r2SCAN predicts that Ca2 Sn1 Te3 (P$\bar{3}$m1) has a lowest optical phonon frequency at Γ (imaginary shown as negative) of 50.49 cm^-1, an average lattice thermal conductivity at room temperature of 2.010 W/(m·K), a phonon thermal conductivity κ$_{ph}$ in the plane normal to c at room temperature of 2.019 W/(m·K), a κ$_L$ along the c axis at room temperature of 1.992 W/(m·K) and an average κ$_L$ at room temperature (isotopically pure) of 2.042 W/(m·K).